PbZnSe2 (R-3m), -3.6% biaxial strain in the (0001) plane, other dimensions held by GGA-PBEsol → mean nearest-neighbor separation 2.697 angstrom, minimum distance from Se to its nearest neighbors 2.608 angstrom, largest Se–ligand distance in the first coordination shell 2.964 angstrom
SnGe (I-4m2), +2.4% biaxial strain in the (001) plane, other dimensions held by r²SCAN → mean nearest-neighbor separation 2.664 angstrom, minimum distance from Ge to its nearest neighbors 2.591 angstrom, largest Ge–ligand distance in the first coordination shell 2.694 angstrom